wurtzite AlN, N-S pair (N_i–S_N), q = 0, point group Cs | DFT (r2SCAN) | S–N bond length at the defect (72-site supercell, single k-point): 1.683 Å | total magnetic moment (spin contribution): 0 μB